Calculations on BaCu2 (P6/mmm, No. 191) with GGA-PBEsol (remark: without LO-TO splitting) yield a top zone-centre optical mode of 164 1/cm.

With HSE, we obtain for CdCu2GeSSeTe2 (Cm, No. 8) a mixing energy relative to Cu2CdGeSe2Te2 and Cu2CdGeS2Te2 in the Fmm2 structure of -1.464 meV atom⁻¹.

Calculations on BiO5Ta (P4/n, No. 85) with GGA-PBEsol yield a CBM effective mass of 0.47 m_0.

Calculations on CGeSn4 (Cm, No. 8) with HSE (remark: without LO-TO splitting) yield a top zone-centre optical mode of 615 1/cm.